Simulation summary

crystal, symmetry, system, functional, result, experiment
WTe₂, "R3m, rhombohedral", -, r2SCAN+D4, volume per atom 26 A^3/atom, -
CsBiOF₂, "Pnma, orthorhombic", -, "an optimally tuned hybrid (PBE-based, with a spin-orbit correction)", computed optimally tuned hybrid-functional separation between the lowest direct gap and the fundamental gap 0.00 eV, -
Rb₂TiSe₃, "Cmcm, orthorhombic", -, DFT-PBE, ΔHf -1.3 eV per atom, -
Eu₂Pd₅AuH, "Pmmm, orthorhombic", -, "r2SCAN+U, with Eu²⁺ and U = 5 eV", position of the lowest unoccupied 4f level (r2SCAN+U) 9.3 eV; position of the highest occupied 4f level (r2SCAN+U) -0.6 eV, -
HgMo6Se2S6, R-3, -, DFT-r2SCAN, magnetization M 0.0 μ_B/atom, -
Rh₂GeS₃, "P2₁, monoclinic", -, mBJ, computed difference between the lowest direct gap and the fundamental band gap in mBJ 0.41 eV, -
NiMn₂FeO₆, "R3, rhombohedral", transition: Curie, "r2SCAN linear response, mean field", mean-field Curie temperature from linear-response theory 754 K, -
La₂CoGaO₆, "R3̄, rhombohedral", -, DFT-r2SCAN, ΔHf -2.8 eV per atom, -
PrFeCo₃Si₄, "I4/mmm, tetragonal", -, DFT-r2SCAN, shear modulus of elasticity 109 GPa; Young's modulus (Y) 269 GPa, -
BaTaSbO6, P-6c2, -, DFT-r2SCAN, volume per atom 16 A^3/atom, -
LiAcSb₂, "P4/nmm, tetragonal", -, DFT-r2SCAN, ΔHf -1.1 eV per atom, -
SnF4, P4/mbm, -, r2SCAN+rVV10, ΔHf -2.6 eV per atom, SnF4 (I4/mmm): formation enthalpy = -1188 kJ/mol (298.15 K)
Rb₂LiFeF₆, "P3̄m1, trigonal", -, r2SCAN+U, volumetric mass density 3.78 g/cm³; E_compound − E_competing phases 37 meV atom⁻¹, -
Rb2GeF6, P63mc, -, DFT-r2SCAN, computed electronic band gap 7.3 eV, -
LiBaBr3, Cmcm, -, DFT-r2SCAN, computed electronic band gap 4.5 eV, -
OsIr, "Pmma, orthorhombic", -, DFT-PBE, magnetization M 0.0 μ_B/atom, -